Calculations on LiTaO$_3$ (lithium metatantalate) (space group R3c) (LiNbO$_3$-type, equibiaxial tensile strain in the (0001) plane, relaxed along the plane normal) with r²SCAN (remark: past the first instability in r2SCAN) yield a d(Li–O) of the most stretched bond at biaxial strain ε = 8% of 2.420 Å and a d(Li–O) of the most stretched bond at biaxial strain ε = 10% of 2.615 Å.